DFT results

post-reaction complex for the gas-phase ligand metathesis MoO(CH3)2Cl2 + Al(CH3)3 → MoO(CH3)3Cl + Al(CH3)2Cl, 2S+1 = 1; PW6B95-D3(BJ)//ωB97X-D3(BJ) (ωB97X-V for some structures) (remark: not checked against measurements); enthalpy at 298 K relative to the separated reactants: -141.7 kJ/mol